{"formula": "amorphous mixed oxide of indium, gallium and zinc in the atomic proportions 1:4:1", "case": "Ga atom (bonded to 4 O; 2.48 Å from the defect) at an O vacancy holding one H (charge +1; as H on metal; the missing O was bonded to 3 Ga; nearest metals Ga at 1.8 Å, Ga at 2.0 Å, Ga at 2.5 Å, Ga at 3.4 Å and In at 3.6 Å)", "xc": "r²SCAN", "remark": "such values missed their lab check; a learned potential made the glass", "⁷¹Ga quadrupole coupling C_Q (eQV_zz/h) [MHz]": 22.8, "quadrupole asymmetry parameter η": 0.42}
{"formula": "amorphous oxide of Ga and Zn in the atomic ratio 1:1", "case": "Ga atom (bonded to 4 O at 1.83 to 1.88 Å) (the lower in coupling of 2 such), quenched sample no. 3, free of defects", "xc": "r2SCAN with semicore states", "remark": "such values missed their lab check; a learned potential made the glass", "⁷¹Ga quadrupole coupling C_Q (eQV_zz/h) [MHz]": 11.5}
{"formula": "amorphous oxide of Ga and Zn in the atomic ratio 2:1", "case": "Ga atom (bonded to 5 O at 1.91 to 2.02 Å), quenched sample no. 6, free of defects", "xc": "r2SCAN with semicore states", "remark": "such values missed their lab check; a learned potential made the glass", "⁷¹Ga quadrupole coupling C_Q (eQV_zz/h) [MHz]": 27.7}
{"formula": "amorphous In-Ga-Zn oxide (In:Ga:Zn = 2:1:3)", "case": "Ga atom (bonded to 5 O; 3.79 Å from the defect) at interstitial H (charge -1; as H on metal; nearest metals Zn at 1.7 Å, Ga at 1.8 Å, In at 2.6 Å, Ga at 3.0 Å and Zn at 3.0 Å)", "xc": "r²SCAN", "remark": "such values missed their lab check; a learned potential made the glass; usually not the lowest form at this charge", "⁷¹Ga quadrupole coupling C_Q (eQV_zz/h) [MHz]": 11.1, "quadrupole asymmetry parameter η": 0.78}
{"formula": "amorphous oxide of In and Ga in the atomic ratio 1:5", "case": "Ga atom (neighbours O at 1.85, 1.85 and 1.85 Å; H at 1.59 Å; nearest metal Ga at 2.96 Å; 1.59 Å from the defect) at interstitial H (charge -1; as H on metal; nearest metals Ga at 1.6 Å, In at 2.3 Å, Ga at 3.0 Å, In at 3.1 Å and Ga at 3.2 Å)", "xc": "r²SCAN", "remark": "such values missed their lab check; a learned potential made the glass; usually not the lowest form at this charge", "⁷¹Ga quadrupole coupling C_Q (eQV_zz/h) [MHz]": -7.4, "quadrupole asymmetry parameter η": 0.75}
{"formula": "amorphous oxide of In and Ga in the atomic ratio 1:2", "case": "Ga atom (bonded to 4 O at 1.82 to 1.88 Å) (the higher in coupling of 2 such), quenched sample no. 5, free of defects", "xc": "r2SCAN with semicore states", "remark": "such values missed their lab check; a learned potential made the glass; the sign means little, as η is near 1", "⁷¹Ga quadrupole coupling C_Q (eQV_zz/h) [MHz]": -8.4}
{"formula": "Ga₂O₃ with an amorphous structure", "case": "Ga atom (bonded to 5 O; 3.50 Å from the defect) at interstitial H (charge -1; as H on metal; nearest metals Ga at 1.6 Å, Ga at 2.8 Å, Ga at 2.9 Å, Ga at 3.0 Å and Ga at 3.2 Å)", "xc": "HSE06 on r2SCAN geometries", "remark": "such values missed their lab check; a learned potential made the glass; usually not the lowest form at this charge", "⁷¹Ga quadrupole coupling C_Q (eQV_zz/h) [MHz]": 12.8}
{"formula": "amorphous mixed oxide of indium, gallium and zinc in the atomic proportions 5:1:6", "case": "Ga atom (bonded to 5 O; 3.65 Å from the defect) at an O vacancy (charge +2; the missing O was bonded to 2 In and 2 Zn; nearest metals Zn at 2.2 Å, In at 2.2 Å, Zn at 2.6 Å, In at 2.6 Å and Ga at 3.3 Å)", "xc": "r²SCAN", "remark": "such values missed their lab check; a learned potential made the glass", "⁷¹Ga quadrupole coupling C_Q (eQV_zz/h) [MHz]": 18.3, "quadrupole asymmetry parameter η": 0.29}
{"formula": "amorphous mixed oxide of indium, gallium and zinc in the atomic proportions 2:3:1", "case": "Ga atom (bonded to 5 O; 3.55 Å from the defect) at an O vacancy (charge 0; the missing O was bonded to 2 In, 1 Ga and 1 Zn; nearest metals In at 1.9 Å, Ga at 2.2 Å, Zn at 2.4 Å, In at 2.8 Å and Ga at 3.5 Å)", "xc": "r²SCAN", "remark": "such values missed their lab check; a learned potential made the glass", "⁷¹Ga quadrupole coupling C_Q (eQV_zz/h) [MHz]": -23.8, "quadrupole asymmetry parameter η": 0.30}
{"formula": "amorphous mixed oxide of indium, gallium and zinc in the atomic proportions 2:1:1", "case": "Ga atom (bonded to 5 O; 2.42 Å from the defect) at an O vacancy (charge +2; the missing O was bonded to 2 In, 1 Ga and 1 Zn; nearest metals In at 2.1 Å, Ga at 2.4 Å, In at 2.7 Å, Zn at 2.7 Å and In at 3.5 Å)", "xc": "r²SCAN", "remark": "such values missed their lab check; a learned potential made the glass", "⁷¹Ga quadrupole coupling C_Q (eQV_zz/h) [MHz]": -20.4, "quadrupole asymmetry parameter η": 0.63}
{"formula": "amorphous mixed oxide of indium, gallium and zinc in the atomic proportions 1:2:1", "case": "Ga atom (with a share of the trapped electrons; neighbours O at 1.84, 1.91 and 2.02 Å; nearest metal Ga at 2.43 Å; 2.09 Å from the defect) at an O vacancy holding one H (charge -1; as H on metal; the missing O was bonded to 2 Ga and 1 Zn; nearest metals Ga at 1.4 Å, Ga at 2.1 Å, Zn at 2.6 Å, Ga at 2.9 Å and Ga at 3.1 Å)", "xc": "HSE06 on r2SCAN geometries", "remark": "such values missed their lab check; a learned potential made the glass; it may ionize in a larger cell; metals trap two of the electrons, and in HSE06 such forms are almost never as stable as charge +1; the sign means little, as η is near 1", "⁷¹Ga quadrupole coupling C_Q (eQV_zz/h) [MHz]": -27.2, "quadrupole asymmetry parameter η": 0.86}
{"formula": "amorphous oxide of Ga and Zn in the atomic ratio 5:1", "case": "Ga atom (bonded to 4 O; 3.76 Å from the defect) at interstitial H (charge -1; as a hydroxyl; nearest metals Ga at 2.4 Å, Ga at 2.5 Å, Ga at 2.6 Å, Ga at 2.6 Å and Ga at 2.9 Å)", "xc": "LAK on r2SCAN geometries", "remark": "such values missed their lab check; a learned potential made the glass; metals trap two of the electrons; includes a lasting rearrangement of the glass", "⁷¹Ga quadrupole coupling C_Q (eQV_zz/h) [MHz]": 16.1}
{"formula": "amorphous mixed oxide of indium, gallium and zinc in the atomic proportions 1:3:6", "case": "Ga atom (bonded to 4 O at 1.81 to 1.92 Å), quenched sample no. 5, free of defects", "xc": "r2SCAN with semicore states", "remark": "such values missed their lab check; a learned potential made the glass", "⁷¹Ga quadrupole coupling C_Q (eQV_zz/h) [MHz]": -21.6}
{"formula": "amorphous oxide of In and Ga in the atomic ratio 1:1", "case": "Ga atom (neighbours O at 1.83, 1.83 and 1.86 Å; H at 1.56 Å; nearest metal Ga at 3.13 Å; 1.56 Å from the defect) at an O vacancy holding one H (charge +1; as H on metal; the missing O was bonded to 2 In and 2 Ga; nearest metals Ga at 1.6 Å, In at 2.2 Å, In at 2.3 Å, Ga at 2.6 Å and Ga at 3.6 Å)", "xc": "r²SCAN", "remark": "such values missed their lab check; a learned potential made the glass", "⁷¹Ga quadrupole coupling C_Q (eQV_zz/h) [MHz]": -12.4, "quadrupole asymmetry parameter η": 0.57}
{"formula": "InGaZnO₄ with an amorphous structure", "case": "Ga atom (bonded to 4 O; 2.59 Å from the defect) at an O vacancy holding one H (charge -1; as H on metal; the missing O was bonded to 1 In, 1 Ga and 1 Zn; nearest metals Zn at 1.7 Å, In at 1.9 Å, Ga at 2.3 Å, Ga at 2.6 Å and Ga at 3.1 Å)", "xc": "r²SCAN", "remark": "such values missed their lab check; a learned potential made the glass; it may ionize in a larger cell; metals trap two of the electrons, and in HSE06 such forms are almost never as stable as charge +1", "⁷¹Ga quadrupole coupling C_Q (eQV_zz/h) [MHz]": -19.2, "quadrupole asymmetry parameter η": 0.58}
{"formula": "amorphous mixed oxide of indium, gallium and zinc in the atomic proportions 2:1:2", "case": "Ga atom (bonded to 4 O; 3.82 Å from the defect) at an O vacancy (charge 0; the missing O was bonded to 1 In, 1 Ga and 1 Zn; nearest metals Ga at 1.6 Å, In at 1.6 Å, Zn at 2.0 Å, In at 3.3 Å and Zn at 3.4 Å)", "xc": "LAK on r2SCAN geometries", "remark": "such values missed their lab check; a learned potential made the glass", "⁷¹Ga quadrupole coupling C_Q (eQV_zz/h) [MHz]": 27.9}